First-principles data

When a Zn atom (bonded to 4 O; 3.47 Å from the defect) at an O vacancy holding one H (charge -1; as H on metal; the missing O was bonded to 2 In and 1 Zn; nearest metals In at 1.9 Å, In at 2.0 Å, In at 2.6 Å, Ga at 3.2 Å and Ga at 3.3 Å) in amorphous InGaZnO₄ generated with a cooling rate of 270 K/ps is calculated with HSE06 on r2SCAN geometries (remark: such values missed their lab check; a learned potential made the glass; metals trap two of the electrons, and in HSE06 such forms are almost never as stable as charge +1; includes a lasting rearrangement of the glass), the QCC C_Q for Zn-67 is 25.7 MHz.